Calculated properties

PBEsol gives Sb$_{2}$GaP$_{3}$ (No. 146) a lowest optical phonon frequency at Γ (imaginary shown as negative) of -66.01 1/cm.

HSE06+BSE predicts that GaPO$_{4}$ (No. 216) has a binding energy E$_{b}$ of the lowest-energy direct exciton of 1.639 eV and a BSE refractive index at 589 nm of 1.506. In experiments on GaPO4 (cristobalite type), the refractive index is 1.56 (at 589 nm).